{"formula": "Ti substituting for Co at the coincidence interface of Si-terminated CoSi2(111) with Ta-terminated WC-type TaN(0001)", "case": "one solute atom per 0.86 nm², matched at 7:12 surface cells, rotated by 10.9°, TaN strained by -2.2% and -2.2%", "xc": "r2SCAN meta-GGA", "remark": "not checked against measurements; an idealized interface, with no sites tried inside the TaN; the conductor would break within itself first", "ΔE_seg (substitutional site in bulk CoSi₂ → TaN fracture surface, < 0 if bound) [eV]": 0.13}